DFT results

DD-r²SCAN run on 4H-SiC (P63mc), interstitial Ti, net spin 3 μB at charge +1 and 2 μB at charge 0 (remark: the spin is unsure; such barriers missed their lab check, and real ones can be far lower) finished: Marcus activation energy for electron capture by the defect in charge state +1 = 0.04 eV
r²SCAN on rescaled RPBE geometries run on Co (P63/mmc), O trapped at a vacancy, ferromagnetic, vacancies in equilibrium, under 1 bar each of H2O and H2, if no compound forms (remark: not checked against measurements; this functional tends to overestimate metals' moments) finished: log10 of the oxygen solubility (atoms per host atom) at 100 °C = -37.1, log10 of the oxygen solubility (atoms per host atom) at 400 °C = -21.1, log10 of the oxygen solubility (atoms per host atom) at 800 °C = -13.5
r²SCAN run on zinc-blende GeSi (F4̄3m), point defect Nb_Ge, ordered configuration, -1 charge state, 2 unpaired spins finished: nearest-neighbor Nb–Si distance (4 Si atoms) = 2.50 Å, Nb–Si bond-stretching force constant (4 nearest Si neighbours) = 9.2 eV/Å²
PBEsol run on LuRh3C (Pm-3m), r2SCAN structure finished: ballistic conductance per unit area across the (001) plane = 0.0765 ×10¹⁵ S/m², ballistic conductance per unit area across the (110) plane = 0.0680 ×10¹⁵ S/m², ballistic conductance per unit area across the (111) plane = 0.0679 ×10¹⁵ S/m²
HSE06 run on beta-Si3N4 (P63/m), interstitial H, with the pure elements as reservoirs (remark: a lower state may be missing; not checked against measurements) finished: defect formation energy with E_F halfway between the VBM and CBM = 1.48 eV, thermodynamically stable charge state at E_F = E_VBM + E_g/2 = 1 e, formation energy at the VBM for charge state +1 = -1.41 eV, formation energy at the VBM for charge state -1 = 5.23 eV
PBEsol ΔSCF on r²SCAN+rVV10 geometries run on Si(111) surface with each outermost Si atom capped by one H atom, F atom (in F2N; bonded to N; one of 2 alike) of reacted NF3 (split into F2N (on Si) and F (on Si)), areal coverage of 0.87 per square nanometer (remark: not checked against measurements; other products may be lower; less sure, as electrons probably drifted into a level that the hole pulls down) finished: E_B(F 1s) − E_B(F 1s, F bonded to N in NF₃ gas) = -4.26 eV
PBEsol run on ruthenium aluminide (RuAl) (Pm3̄m), step (edge ∥ [011]) on the (100) surface (Al termination), unreconstructed, one layer high, from the vicinal (5 -1 1) surface with terraces 10.5 Å wide, second lowest-energy edge termination in PBEsol at midway chemical potentials, whose least coordinated atom is Al with 4 neighbours, with 1 more Al atom per period than the crystal and its terraces would have, for the Al atom with 13 neighbours within 3.09 Å finished: atomic shift from the bulk-truncated position perpendicular to the vicinal plane (positive toward the vacuum) = -0.06 Å, average change from bulk in the lengths of bonds to neighboring atoms = -0.8 %
HSE06 on r²SCAN geometries run on amorphous-phase InGaZnO₄, O atom (bonded to 2 In and 2 Zn; 2.75 Å from the defect) at interstitial H (charge +1; as a hydroxyl; nearest metals Zn at 2.3 Å, In at 2.5 Å, In at 2.6 Å, Ga at 2.8 Å and Zn at 3.0 Å) (remark: such values missed their lab check; a learned potential made the glass; the sign means little, as η is near 1) finished: ¹⁷O quadrupolar coupling constant C_Q = -2.21 MHz
HSE06 on r²SCAN geometries run on amorphous In2O3, O atom (bonded to 3 In at 2.03 to 2.11 Å), defect-free, quenched sample 3 (remark: such values missed their lab check; a learned potential made the glass) finished: ¹⁷O quadrupolar coupling constant C_Q = 5.81 MHz
PBEsol run on Ru adatom on Ru(0001) at a B step with a triangular microfacet and Si at every third edge site (remark: functionals disagree on its spin; the added element's arrangement is assumed) finished: energy change on moving from the terrace to the foot of the step = -0.505 eV
PBE0-D3(BJ)//ωB97X-D3(BJ) run on AsH₃⁺ + TaCl₅ + 2e⁻ fragmentation channel of gas-phase TaCl₅(AsH₃) under electron impact (remark: not checked against measurements) finished: thermodynamic energy threshold E_thr at 0 K = 10.23 eV
r²SCAN run on Al surface vacancy on CsCl-structured RhAl(210) with Al termination, unreconstructed surface, lowest-energy termination (remark: not checked against measurements) finished: Vineyard attempt frequency across [001] = 36 THz, ν_imag at the saddle point (magnitude), across [001] = 5.4 THz